WC gives VTaNb2N4 (P-6m2) (P-6m2 order with 9% unlike pairs) (remark: doubtful: it includes the strain energy of another functional's geometry) an energy measured from that of the P3m1 ordering with an unlike-pair fraction of 9% of -0.086 meV/atom.

PBEsol predicts that Cr2WMoN4 (P3m1, trigonal) (ordered P3m1 structure with 14% unlike-atom pairs) (remark: doubtful: it includes the strain energy of another functional's geometry) has an energy measured from that of the P3m1 ordering with an unlike-pair fraction of 9% of 3.062 meV/atom.